First-principles data

We ran r2SCAN shifted to the HSE06 gap on tetragonal Ag$_{2}$CaF$_{8}$ (P4/mcc) and found that its long-wavelength index of refraction is 1.68, its clamped-ion dielectric permittivity ε(∞) is 2.84, its refractive index n (λ = 589 nm) is 1.73, its static electronic birefringence is 0.145, its birefringence at 589 nm is 0.163 and its V$_{d}$ is 21.

When triclinic Co$_{3}$Cr$_{4}$P$_{6}$O$_{24}$ (P$\bar{1}$) is calculated with r2SCAN+U shifted to the HSE06 gap, the long-wavelength index of refraction is 1.82, the clamped-ion dielectric permittivity ε(∞) is 3.30, the refractive index n (λ = 589 nm) is 1.85, the static electronic birefringence is 0.042, the birefringence at 589 nm is 0.046 and the V$_{d}$ is 37.

When La3CuO6 (P2/m) is calculated with r2SCAN shifted to the HSE06 gap, the long-wavelength index of refraction is 2.19, the clamped-ion dielectric permittivity ε(∞) is 4.81, the refractive index n (λ = 589 nm) is 2.33, the static electronic birefringence is 0.297, the birefringence at 589 nm is 0.432 and the photon energy hν at the 1 per micron onset of direct absorption is 2.64 eV.

When monoclinic LiC$_{2}$O$_{2}$ (C2/m) is calculated with r2SCAN shifted to the HSE06 gap, the long-wavelength index of refraction is 1.80, the clamped-ion dielectric permittivity ε(∞) is 3.24, the refractive index n (λ = 589 nm) is 1.86, the static electronic birefringence is 0.486, the birefringence at 589 nm is 0.550 and the V$_{d}$ is 17.

We ran r2SCAN shifted to the HSE06 gap on orthorhombic Ag$_{2}$SrF$_{4}$ (Cmmm) and found that its long-wavelength index of refraction is 1.69, its clamped-ion dielectric permittivity ε(∞) is 2.84, its refractive index n (λ = 589 nm) is 1.71, its static electronic birefringence is 0.013, its birefringence at 589 nm is 0.015 and its V$_{d}$ is 36.

We ran r2SCAN+rVV10 shifted to the HSE06 gap on triclinic C$_{16}$H$_{15}$N$_{3}$O$_{3}$S (P$\bar{1}$) and found that its long-wavelength index of refraction is 1.92, its clamped-ion dielectric permittivity ε(∞) is 3.70, its refractive index n (λ = 589 nm) is 2.08, its static electronic birefringence is 0.694, its birefringence at 589 nm is 0.996 and its photon energy hν at the 1 per micron onset of direct absorption is 2.84 eV.

We ran r2SCAN shifted to the HSE06 gap on orthorhombic HgMg$_{2}$S$_{3}$ (Fdd2) and found that its long-wavelength index of refraction is 2.20, its clamped-ion dielectric permittivity ε(∞) is 4.85, its refractive index n (λ = 589 nm) is 2.33, its static electronic birefringence is 0.015, its birefringence at 589 nm is 0.023 and its photon energy hν at the 1 per micron onset of direct absorption is 2.80 eV.

We ran r2SCAN+rVV10 shifted to the HSE06 gap on monoclinic Tl$_{3}$NaRb$_{2}$Cl$_{6}$ (C2/m) and found that its long-wavelength index of refraction is 1.82, its clamped-ion dielectric permittivity ε(∞) is 3.32, its refractive index n (λ = 589 nm) is 1.87, its static electronic birefringence is 0.007, its birefringence at 589 nm is 0.008 and its V$_{d}$ is 26.

We ran r2SCAN shifted to the HSE06 gap on orthorhombic Zn$_{2}$Na$_{2}$Si$_{2}$O$_{7}$ (Ama2) and found that its long-wavelength index of refraction is 1.61, its clamped-ion dielectric permittivity ε(∞) is 2.61, its refractive index n (λ = 589 nm) is 1.63, its static electronic birefringence is 0.025, its birefringence at 589 nm is 0.026 and its V$_{d}$ is 58.

When K6VBr8 (Fm-3m) is calculated with r2SCAN+U+rVV10 shifted to the HSE06 gap, the long-wavelength index of refraction is 1.62, the clamped-ion dielectric permittivity ε(∞) is 2.62, the refractive index n (λ = 589 nm) is 1.64, the V$_{d}$ is 38, the photon energy hν at the 1 per micron onset of direct absorption is 5.83 eV and the calculated optical absorption onset relative to E$_{g}$ is 1.89 eV.

We ran r2SCAN+rVV10 shifted to the HSE06 gap on orthorhombic NaFr$_{3}$Cl$_{4}$ (Amm2) and found that its long-wavelength index of refraction is 1.63, its clamped-ion dielectric permittivity ε(∞) is 2.67, its refractive index n (λ = 589 nm) is 1.65, its static electronic birefringence is 0.005, its birefringence at 589 nm is 0.006 and its V$_{d}$ is 47.

We ran r2SCAN+rVV10 shifted to the HSE06 gap on HgSn2Br6 (C2/m) and found that its long-wavelength index of refraction is 2.32, its clamped-ion dielectric permittivity ε(∞) is 5.37, its refractive index n (λ = 589 nm) is 2.46, its static electronic birefringence is 0.081, its birefringence at 589 nm is 0.095 and its V$_{d}$ is 11.

We ran r2SCAN+rVV10 shifted to the HSE06 gap on monoclinic AlN$_{2}$H$_{6}$F$_{3}$ (C2/m) and found that its long-wavelength index of refraction is 1.46, its clamped-ion dielectric permittivity ε(∞) is 2.12, its refractive index n (λ = 589 nm) is 1.46, its static electronic birefringence is 0.020, its birefringence at 589 nm is 0.020 and its V$_{d}$ is 110.

We ran r2SCAN+U shifted to the HSE06 gap on Li2FeIn(P2O7)2 (P1) and found that its long-wavelength index of refraction is 1.64, its clamped-ion dielectric permittivity ε(∞) is 2.69, its refractive index n (λ = 589 nm) is 1.66, its static electronic birefringence is 0.027, its birefringence at 589 nm is 0.031 and its V$_{d}$ is 40.

We ran r2SCAN shifted to the HSE06 gap on AgF2 (I4/mcm) and found that its long-wavelength index of refraction is 2.90, its clamped-ion dielectric permittivity ε(∞) is 8.42, its refractive index n (λ = 589 nm) is 2.39, its static electronic birefringence is 0.622, its birefringence at 589 nm is 0.161 and its photon energy hν at the 1 per micron onset of direct absorption is 1.09 eV.

When tetragonal CdLi$_{2}$I$_{4}$ (I$\bar{4}$) is calculated with r2SCAN shifted to the HSE06 gap+SOC, the long-wavelength index of refraction is 1.94, the clamped-ion dielectric permittivity ε(∞) is 3.75, the refractive index n (λ = 589 nm) is 2.00, the static electronic birefringence is 0.008, the birefringence at 589 nm is 0.009 and the V$_{d}$ is 19.